Computed values

tetragonal (P42/nmc) Hf0.75Zr0.25O2 with Ca on 3.12% of the cation sites and compensating vacancies on 1.56% of the O sites, stress-free, one quasi-random Hf23Zr8CaO63 cell by r2SCAN (remark: the same calculation in r2SCAN+rVV10 missed its lab check) -> energy relative to the polar Pca21 phase 48.2 meV per formula unit
barium and tantalum co-doped HfO<sub>2</sub>, antipolar orthorhombic phase (Pbca), at 6.25% and 12.5% of cation sites, respectively, cell and ions relaxed to zero stress, single Hf<sub>26</sub>Ta<sub>4</sub>Ba<sub>2</sub>O<sub>64</sub> SQS cell by r2SCAN+rVV10 (remark: not checked against measurements) -> energy relative to the polar Pca21 phase -20.0 meV per formula unit
monoclinic P21/c Hf<sub>0.5</sub>Zr<sub>0.5</sub>O<sub>2</sub> co-doped with Mg (6.25%) and W (6.25%) on the cation sublattice, cell and ions relaxed to zero stress, single Hf<sub>14</sub>Zr<sub>14</sub>Mg<sub>2</sub>W<sub>2</sub>O<sub>64</sub> SQS cell by LDA (remark: not checked against measurements) -> energy relative to the polar Pca21 phase -38.3 meV per formula unit
non-polar orthorhombic (Pbcn) Hf0.5Zr0.5O2 with Y on 6.25% of the cation sites and W on 3.12% of the cation sites, stress-free, one quasi-random Zr15Hf14Y2WO64 cell by r2SCAN+rVV10 (remark: not checked against measurements) -> energy relative to the polar Pca21 phase 82.2 meV per formula unit
N,F-codoped monoclinic Hf<sub>0.5</sub>Zr<sub>0.5</sub>O<sub>2</sub> (P21/c) with N on 3.12% and F on 3.12% of anion sites, cell and ions relaxed to zero stress, single Hf<sub>16</sub>Zr<sub>16</sub>O<sub>60</sub>N<sub>2</sub>F<sub>2</sub> SQS cell by r2SCAN+rVV10 (remark: not checked against measurements) -> energy relative to the polar Pca21 phase -45.4 meV per formula unit
co-substituted antipolar Pbca-ZrO<sub>2</sub> with Y at a cation fraction of 3.12% and H at an anion fraction of 1.56%, cell and ions relaxed to zero stress, single Zr<sub>31</sub>YO<sub>63</sub>H SQS cell by r2SCAN+rVV10 (remark: not checked against measurements) -> energy relative to the polar Pca21 phase -11.7 meV per formula unit
non-polar orthorhombic (Pbcn) Hf0.5Zr0.5O2 with La on 3.12% of the cation sites and F on 1.56% of the anion sites, stress-free, one quasi-random Zr16Hf15LaO63F cell by r2SCAN+rVV10 (remark: not checked against measurements) -> energy relative to the polar Pca21 phase 81.9 meV per formula unit
Ag-doped m-HfO<sub>2</sub> (P21/c), 6.25 cat% Ag, with 4.69% compensating O vacancies, cell and ions relaxed to zero stress, single Hf<sub>30</sub>Ag<sub>2</sub>O<sub>61</sub> SQS cell by HSE06 on r2SCAN+rVV10 geometries (remark: not checked against measurements) -> energy relative to the polar Pca21 phase -60.8 meV per formula unit
scandium and vanadium co-doped HfO<sub>2</sub>, antipolar orthorhombic phase (Pbca), at 3.12% and 3.12% of cation sites, respectively, cell and ions relaxed to zero stress, single Hf<sub>30</sub>ScVO<sub>64</sub> SQS cell by HSE06 on r2SCAN+rVV10 geometries (remark: not checked against measurements) -> energy relative to the polar Pca21 phase -1.8 meV per formula unit
tetragonal (P42/nmc) ZrO2 with Sr on 3.12% of the cation sites and Mo on 3.12% of the cation sites, stress-free, one quasi-random Zr30SrMoO64 cell by LDA (remark: the same calculation in r2SCAN+rVV10 missed its lab check) -> energy relative to the polar Pca21 phase -10.4 meV per formula unit
monoclinic P21/c Hf<sub>0.5</sub>Zr<sub>0.5</sub>O<sub>2</sub> co-doped with Y (3.12%) and P (3.12%) on the cation sublattice, cell and ions relaxed to zero stress, single Hf<sub>15</sub>Zr<sub>15</sub>YPO<sub>64</sub> SQS cell by r2SCAN+rVV10 (remark: not checked against measurements) -> energy relative to the polar Pca21 phase -22.9 meV per formula unit
antipolar orthorhombic (Pbca) HfO2 with S on 1.56% of the anion sites, unstrained Hf<sub>32</sub>O<sub>63</sub>S supercell by r2SCAN (remark: not checked against measurements) -> energy relative to the polar Pca21 phase -18.1 meV per formula unit
t-phase HfO<sub>2</sub> (space group P42/nmc) with 3.12 cation% Ba and 6.25 cation% Nb, cell and ions relaxed to zero stress, single Hf<sub>29</sub>Nb<sub>2</sub>BaO<sub>64</sub> SQS cell by LDA (remark: the same calculation in r2SCAN+rVV10 missed its lab check; the tetragonal cell is distorted, and is tetragonal only on average) -> energy relative to the polar Pca21 phase 37.0 meV per formula unit
yttrium- and tungsten-codoped HfO<sub>2</sub>, space group Pbcn (No. 60), cation-site fractions 6.25% Y and 3.12% W, cell and ions relaxed to zero stress, single Hf<sub>29</sub>Y<sub>2</sub>WO<sub>64</sub> SQS cell by r2SCAN+rVV10 (remark: not checked against measurements) -> energy relative to the polar Pca21 phase 63.1 meV per formula unit
co-substituted antipolar Pbca-ZrO<sub>2</sub> with Y at a cation fraction of 6.25% and Cl at an anion fraction of 3.12%, cell and ions relaxed to zero stress, single Zr<sub>30</sub>Y<sub>2</sub>O<sub>62</sub>Cl<sub>2</sub> SQS cell by PBEsol (remark: not checked against measurements) -> energy relative to the polar Pca21 phase -14.1 meV per formula unit
12.5 cat.% La-doped HfO<sub>2</sub> in the m-phase (P21/c) with 3.12% of its O sites vacant for charge balance and the dopants progressively filling adjoining cation layers perpendicular to the b direction of the ferroelectric cell, unstrained Hf<sub>28</sub>La<sub>4</sub>O<sub>62</sub> supercell by r2SCAN+rVV10 (remark: not checked against measurements) -> energy relative to the polar Pca21 phase -15.8 meV per formula unit
t-phase ZrO<sub>2</sub> (space group P42/nmc) with 6.25 cation% Sc and 3.12 cation% W, cell and ions relaxed to zero stress, single Zr<sub>29</sub>Sc<sub>2</sub>WO<sub>64</sub> SQS cell by LDA (remark: the same calculation in r2SCAN+rVV10 missed its lab check) -> energy relative to the polar Pca21 phase 9.8 meV per formula unit
tetragonal (P42/nmc) ZrO<sub>2</sub>:V,N with V at a cation-site fraction of 12.5% and N at an anion-site fraction of 6.25%, cell and ions relaxed to zero stress, single Zr<sub>28</sub>V<sub>4</sub>O<sub>60</sub>N<sub>4</sub> SQS cell by r2SCAN+rVV10 (remark: this method missed its lab check; the polar phase is strongly distorted; a more distorted form of the stress-free polar phase is lower; the tetragonal cell is distorted, and is tetragonal only on average) -> energy relative to the polar Pca21 phase -17.2 meV per formula unit
t-phase Hf<sub>0.5</sub>Zr<sub>0.5</sub>O<sub>2</sub> (space group P42/nmc) with 6.25 cation% Mg and 12.5 cation% Ta, cell and ions relaxed to zero stress, single Hf<sub>13</sub>Zr<sub>13</sub>Ta<sub>4</sub>Mg<sub>2</sub>O<sub>64</sub> SQS cell by r2SCAN (remark: the same calculation in r2SCAN+rVV10 missed its lab check; the tetragonal cell is distorted, and is tetragonal only on average) -> energy relative to the polar Pca21 phase 39.8 meV per formula unit